With r2SCAN, we obtain for an O vacancy near the interface of amorphous Hf0.5Zr0.5O2 on amorphous SiO2 (0.3 Å into the amorphous Hf0.5Zr0.5O2 from interface 1) (remark: one site in one model; a metastable level in HSE06; the same calculation in HSE06 missed its lab check) a thermodynamic charge-state transition energy (+1/0) measured from the valence band top of amorphous Hf0.5Zr0.5O2 of 1.76 eV.